Calculated properties

formula, space group, system, method, remark, binding energy of one added O atom [eV], volume that one added O atom takes up [Å³], change of the cell's net moment with one O atom added [μB]
tetragonal SmTi2Ir2, "I4/mmm, tetragonal", O in an interstitial position, DFT-r2SCAN, 4f moments left out, 3.46, 3.9, 0.00